Calculated properties

r2SCAN-L gives Hf6InN [R-3] a mean density of states in a window of roughly ±0.2 eV centred on EF of 0.771 states/eV per atom.